Computed values

According to WC, a (11-20)-oriented Au<sub>3</sub>Ag<sub>3</sub>In<sub>2</sub> surface [#156] (4.4 Å film) has a work function Φ of 4.41 eV.
According to HSE, ordered Mg<sub>0.2</sub>Cd<sub>0.8</sub>S [#119] has a theoretical largest E<sub>g</sub> near the Fermi energy of 2.536 eV and a theoretical gap between the highest occupied and lowest unoccupied levels of 2.536 eV.
According to LDA, the (100) surface of PdAu2Zn6 [C2/m] (8.3 Å film) (remark: doubtful: it includes the strain energy of another functional's geometry) has a surface energy γ of 1.59 J m-2.
According to MS1, a neutral Al vacancy in Ti4Al3 [Cmmm] (28-atom cell, Al-rich) (remark: doubtful: it includes the strain energy of another functional's geometry) has a defect formation enthalpy ΔH<sub>f</sub> of 2.48 eV.
According to r2SCAN+SOC, Al substituting for Ga in SrMgPd2Ga [I-4m2] (1 in 5) has a DOS within ~0.4 eV of E<sub>F</sub> of 0.434 states/eV per atom.
At the MS-B86bl level, a (010)-oriented ordered GaP<sub>0.6</sub>Sb<sub>0.4</sub> surface [#44] (10.1 Å film) shows an E<sub>vac</sub> − E<sub>CBM</sub> of 3.98 eV.
According to HSE, ordered YTe<sub>0.5</sub>Se<sub>0.5</sub> [#194] has a DOS within ~0.4 eV of E<sub>F</sub> of 0.291 states/eV per atom.
At the r²SCAN level, the (100) surface of CoSi [Pnma] (10.6 Å film) shows a mean nearest-neighbor separation of 2.299 Å, a slab thickness d between the centres of the outermost atoms of 9.995 Å and a shortest nearest-neighbor distance of 2.275 Å.